GeSi3O8 (C2/m, No. 12) (+3% biaxial strain in the (100) plane) was studied in GGA-PBE, where its longest distance from Si to its first shell of neighbours equals 1.877 Å and its strain normal to the (100) plane equals -2.546 %.
Within GGA-PBEsol, Co2Ni2GeSi3 (Pm, No. 6) (+2% uniaxial strain along [001]) is found to have a longest distance from Si to its first shell of neighbours of 2.658 Å and a mean transverse strain of -0.740 %.
Within GGA-PBE, GeSi2N4 (Cc, No. 9) (-1.6% uniaxial strain along [010]) is found to have a longest distance from Si to its first shell of neighbours of 1.784 Å and a mean transverse strain of 0.411 %.
Si2GeO6 (C222) (+2.4% uniaxial strain along [100]) was studied in GGA-PBEsol, where its longest distance from Si to its first shell of neighbours equals 1.622 Å and its mean transverse strain equals -0.850 %.
ZrTi3Si2Ge2 (Pm, No. 6) (at 4 GPa) was studied in r²SCAN, where its longest distance from Si to its first shell of neighbours equals 2.804 Å and its change in volume equals -2.636 %.
Mo2RuCoSi2 (Pmmm, No. 47) (-2.4% biaxial strain in the (001) plane) was studied in GGA-PBE, where its longest distance from Si to its first shell of neighbours equals 3.115 Å and its strain normal to the (001) plane equals 2.665 %.
HfTi3Ge2Si6 (P2) (at 6 GPa) was studied in GGA-PBE, where its longest distance from Si to its first shell of neighbours equals 3.289 Å and its change in volume equals -4.108 %.
Within GGA-PBE, SnSiO4 (P21, No. 4) (at 3 GPa) is found to have a longest distance from Si to its first shell of neighbours of 1.645 Å and a change in volume of -16.29 %.